First-principles data

compound, symmetry, case, functional, result
InGaN2, R-3m, "-3% biaxial strain in the (0001) plane, other dimensions held", PET-OMat-S (machine-learned potential), strain energy per atom 30.45 meV/atom; average in-plane stress (tensile positive) -15.56 GPa
Ge3Si, P-4m2, +1.5% uniaxial strain along [001], Tersoff (force field), strain energy per atom 1.723 meV/atom; applied uniaxial stress (σ > 0 for tension) 1.685 GPa